Computed values

We ran rVV10 on Sn3Se4Te2 (P-3m1) (uniaxially strained by +1.6% along [11-20]) (remark: doubtful: it relaxed to a cell whose proportions differ from the given one's by over 8%) and found that its density of states within about 0.2 eV of the Fermi level is 0.399 states/eV per atom, its energy relative to the unstrained cell is 1.013 meV/atom and its uniaxial stress, positive in tension is 0.647 GPa.
When TiSnO4 (I41md) is calculated with MS-B86bl, the energy of formation is -2.22 eV per atom.
We ran B1WC on ordered Mg0.5Cd0.25Zn0.25S (R3m) and found that its calculated smallest direct gap is 2.939 eV.
When TlK2PBr6 (R-3) is calculated with hybrid DFT (HSE06), the calculated band gap is 1.97 eV.